According to r²SCAN with spin–orbit coupling + Boltzmann transport with a constant relaxation time, Ba₇Al₁₃ (space group P3̄m1) (structure optimized with r2SCAN) (remark: the same calculation in r2SCAN missed its lab check on Hall coefficients for a constant mean free path; a component's sign depends on the scattering that is assumed; so anisotropic that a polycrystal's value can lie far from the mean) has an ordinary RH at 295 K (H ∥ a, low-field limit, negative if electron-like) of 7.46 ×10⁻¹⁰ m³/C, an ordinary part of the weak-field Hall coefficient at 295 K for H//c (RH < 0 if electron-like) of -2.29 ×10⁻¹⁰ m³/C and an ordinary ⟨RH⟩ (295 K, B → 0, orientation average) of 4.21 ×10⁻¹⁰ m³/C.

At the r²SCAN+rVV10 level, the reaction SiH2Cl* → SiH2* + Cl* (decomposition of an adsorbed fragment; the group's Cl moves to a surface Si atom that is three or more bonds from its site, and its Si atom bonds to a surface Si atom that is two bonds from its site) at the two atoms of one dimer (Si-SiH2Cl and Si-Cl) on otherwise clean Si(001)-2×1 with one C atom occupying the closest equivalent top site that is not bonded to the site (surface cell area 2.36 nm²) (remark: a state with two lone dangling bonds may have a lower, spin-polarized form) shows a ZPE(final state) − ZPE(initial state) of 0.00 eV.

According to ωB97M-V//ωB97X-D3(BJ), the unimolecular decomposition of SiFCl(g) to SiF(g) and Cl(g) (remark: not checked against measurements) has a bond dissociation energy D_0 of 4.74 eV.

According to PBE0-D3(BJ)//ωB97X-D3(BJ), the reactant complex of the gas-phase oxidative addition Ir(acac)(CO) + SiH2Cl2 → Ir(SiH2Cl)(acac)Cl(CO) (singlet; acac: acetylacetonate) (remark: not checked against measurements) has an enthalpy minus the summed enthalpies of the isolated reactants, all at 298 K of -107.5 kJ mol⁻¹.

According to rev-vdW-DF2, MoO₂Br₂ on NH/Mo(110) at a precoverage of 10.7 NH/nm² (1.12 nm² surface supercell) (remark: the layer rearranges into a higher form than its reference, and a lower one may exist) has a nearest-neighbor distance from adsorbate Mo to surface Mo of 2.98 Å, a shortest O–Mo bond length between adsorbate and surface of 2.04 Å, a maximum Mo-Br bond length within the adsorbate of 2.56 Å and a maximum Mo-O bond length within the adsorbate of 2.01 Å.

According to LDA on r²SCAN+rVV10 geometries, a ferroelectric Pca2_1 Hf₀.₅Zr₀.₅O₂(001) film sandwiched between Mo(110) electrodes under short-circuit conditions (8 cation planes thick, ordered alloy, bcc Mo strained to fit the film, abrupt single-domain model, polarization counted from cubic fluorite, with La in place of all the outermost cations and 1/2 O removed for each outermost cation at its top interface) (remark: not checked against measurements; such voltages were far off in lab checks, mostly with the wrong sign) has a built-in voltage Vbi (top minus bottom electron barrier, D = 0) of 0.37 V.

At the LAK level, Hf₂Be₁₇ (space group R3̄m) (structure optimized with r2SCAN) shows a specific Sharvin conductance, (0001) plane of 0.397 ×10¹⁵ S/m², a specific Sharvin conductance, (101̄0) plane of 0.413 ×10¹⁵ S/m², a specific Sharvin conductance, (112̄0) plane of 0.404 ×10¹⁵ S/m² and a specific Sharvin conductance, (101̄1) plane of 0.412 ×10¹⁵ S/m².

At the r²SCAN+rVV10 level, the wurtzite polymorph of GaN (ε_biax = +3%, (0001) film, single ferroelectric domain) (remark: not checked against measurements) shows an elastic modulus C11 of 311 GPa, an elastic modulus C12 of 91 GPa, an elastic modulus C13 of 86 GPa, an elastic modulus C33 of 343 GPa and an elastic modulus C44 of 101 GPa.